Crystal & Symmetry & Method & Density of states N(E) averaged over approximately E$_F$ ± 0.2 eV [states/eV per atom] \\
\hline
Hf2ReS3Se3 & No. 8 & optB86b-vdW & 0.230 \\